Calculated properties

At the r2SCAN on HSE06 geometries level, the Sc interstitial (Sc_i) in silicon (charge 0, spin 3/2, about Td symmetry, nucleus: Si with 4 Si at 2.32 to 2.35 Å, 4.82 Å from the atom with the most spin, mean of 4 alike) (remark: the ground state is unsure; sensitive to the k-mesh; the isotropic part lacks core polarization) shows an isotropic hyperfine constant a(²⁹Si) of -6.61 MHz and a b(²⁹Si) (A∥ = a + 2b) of 0.21 MHz.